Formula, Space group, Case, Theory, Remark, Eg from paramagnetic DMFT optics [eV], DMFT reflectance at 633 nm [%], Optical absorption coefficient α at λ = 633 nm (DMFT) [per μm], ∫σ_DMFT(ω)dω/∫σ_band(ω)dω for ħω below 0.5 eV [%], Solar absorptance αs of the smooth metallic surface (DMFT) [%], T_vis of a 10 nm metal film from DMFT [%]
PrFeOS2, Pbcm, "double counting: fixed, bands: pbesol, kelvin: 600, wavelength: 633", PBEsol+DMFT at 600 K with no U on the anions and a fixed double counting, "as a metal, which may be false; 4f levels left out", 0.0, 29, 28.4, 30, 66, 58